Task: estimate the optPBE-vdW result for Y2Fe3Al (space group R-3m).
Answer: enthalpy of formation -0.2 eV atom⁻¹

Q: What does DFT-LDA give for tetragonal GeTa₄C₄Sn (space group I4̄, tetragonal) (remark: doubtful: it includes the strain energy of another functional's geometry)?
A: The enthalpy of formation is 0.5 eV atom⁻¹.